With ωB97M-V/SMD//B3LYP-D4 with 12 explicit outer waters and a learned potential's vibrations, we obtain for the aqueous conversion of [Ru(C2H3O2)(OH)3(H2O)2] (octahedral, triplet, ligand bound by 1 carboxyl O) to [Ru(C2H3O2)(OH)3(H2O)] (trigonal bipyramidal, singlet, ligand bound by 1 carboxyl O) (balanced by liquid water; ligand, in any protonation state: acetate) (remark: not checked against measurements; unsure by about 10 kJ/mol) a standard Gibbs energy change at 25 °C of 24.0 kJ/mol.
With DFT-r2SCAN, we obtain for an In atom (bonded to 6 O; 2.82 Å from the defect) at an O vacancy holding two H (charge +2; as one H on metal and a hydroxyl; the missing O was bonded to 2 In and 1 Ga; nearest metals Ga at 1.8 Å, In at 2.1 Å, In at 2.5 Å, Ga at 2.9 Å and Zn at 3.1 Å) in amorphous multicomponent oxide with In, Ga and Zn cations in a mole ratio of 2:3:1 (remark: not checked against measurements; a learned potential made the glass; without the cell's charged background, about 0.2 eV higher per unit of positive charge; with the core hole its sign may differ) an initial-state In 1s binding-energy shift (relative to its element's mean in the defect-free film) of 0.01 eV and an initial-state In 1s binding-energy shift (relative to the same atom without the defect) of 0.18 eV.
With HSE06-D3(BJ)//r2SCAN+rVV10 with a ωB97M-V cluster correction, we obtain for the reaction O-Ti(C5Me5)(OMe)2* + H2O → O-Ti(C5Me5)(OH)(OMe)* + MeOH (co-reactant's ligand exchange; following O-H* + Ti(C5Me5)(OMe)3 → O-Ti(C5Me5)(OMe)2* + MeOH; the grafted Ti is bonded to one O of the surface) on α-cristobalite SiO2(101) with a single-silanol density of 4.9 nm⁻² (1.63 nm² cell) (remark: not checked against measurements) an adsorption energy before reaction (negative if bound) of -0.69 eV, a reaction energy (from the separated reactants to the separated products) of 0.12 eV, a reaction energy (from the separated reactants to the adsorbed products, before desorption) of 0.04 eV and a desorption energy of the gaseous product of 0.08 eV.
With r2SCAN on r2SCAN+rVV10 geometries, we obtain for a Si atom (bonded to 2 N and 2 C) of intact adsorbed SiMe2(NMe2)2 on fluorinated (001)-oriented m-HfO2 slab with 7.6 bridge-bonded F atoms per nm² (coverage 0.95 per nm²) (remark: one of several forms of this termination; the surface is metastable, as it has a lower form) a Bader charge of Si (ground state) of 2.91 e, a Bader charge of Si (with the core hole, counting its charge) of 2.31 e and an adsorbate's gain of Bader electrons with the core hole (which overstates the charge transfer) of 0.11.
With HISS, we obtain for one N atom replacing one O atom in amorphous Ga-Zn oxide (Ga:Zn atomic ratio 5:1) (at an O site originally bonded to Ga at 1.81 Å, Ga at 1.92 Å, Zn at 2.02 Å, Fermi level at the conduction band minimum, against ½N2 and ½O2) (remark: a learned potential made the glass; not checked against measurements, and a related check on crystals missed; one site in one model) a formation energy (charge +1) of 6.68 eV and a formation energy (charge -1) of 2.56 eV.
With PBE0-D3(BJ)//ωB97X-D3(BJ), we obtain for gaseous BMe2(AsH3) (name: (arsine)dimethylboron) (remark: not checked against measurements; the neutral has a lower form; this method's vertical and adiabatic electronic energies are in an impossible order, so at least one is poor) an adiabatic electron affinity (the anion is rearranged) of 3.26 eV.
With LAK on r2SCAN geometries, we obtain for an O atom (bonded to 4 In at 2.09 to 2.31 Å) in amorphous multicomponent oxide with In, Ga and Zn cations in a mole ratio of 3:1:1 (defect-free, quenched sample 7) (remark: such values missed their lab check; a learned potential made the glass) a quadrupole coupling C_Q of ¹⁷O of -1.62 MHz.
Calculations on Zn grain boundary diffusion along the Σ9 (221)[1-10] symmetric tilt boundary in fcc Rh with DFT-PBEsol (remark: the same calculation in r2SCAN missed its lab check) yield an energy of the substitutional Zn above the most stable state of Zn there of 0.00 eV, an energy of the pair of substitutional Zn and a vacancy on Rh sites above the most stable state of Zn there of 1.12 eV and an energy of the Zn interstitial or interstitialcy above the most stable state of Zn there of 1.20 eV.
With DFT (LDA), we obtain for monolayer ZrSSe on monolayer ZrSe2, Se-Zr-S from the bottom, in AbC AbC stacking (sites lettered from the bottom, anions in capitals, strained to a common lattice) (remark: not checked against measurements; rough, as the gap is nearly or fully closed) an interlayer spacing between the facing atomic planes of 2.792 Å, an electrostatic potential step (vacuum above minus below) of 71.9 mV, an interlayer shear mode of rigid layers of 22.4 cm-1 and an interlayer breathing mode of rigid layers of 41.1 cm-1.
With DFT-PBEsol, we obtain for diffusion of In along the fcc Ir Σ5 (210)[001] symmetric tilt GB (remark: the same calculation in r2SCAN missed its lab check) an energy of the substitutional In above the most stable state of In there of 0.00 eV, an energy of the pair of substitutional In and a vacancy on Ir sites above the most stable state of In there of 0.43 eV and an energy of the In interstitial or interstitialcy above the most stable state of In there of 1.92 eV.
Calculations on the etch step SF4(g) → F (on 1 Mg) + SF3 (on 2 Mg and 1 O), with the surface's Mg-O parted (SF4 breaking its S-F bond) on bare (100) surface of MgO (1.41 nm² cell) with r2SCAN+rVV10 (remark: the saddle covers only a later part of the step) yield a F-S distance at the transition state (a bond that the reaction breaks) of 2.57 Å.
With r2SCAN+rVV10, we obtain for the reaction Mg-O + NH3 → Mg-NH2 + H-O of one molecule with one Mg-O bond in MgSiO3 with an amorphous structure (lowest found in a search over such bonds) (remark: this method missed its lab check on reaction energies; a learned potential made the glass; the search is unsure in glasses with a metal; the attacked bond doesn't fully break) a reaction energy (from the free gas and the empty glass, negative if favourable) of -0.56 eV.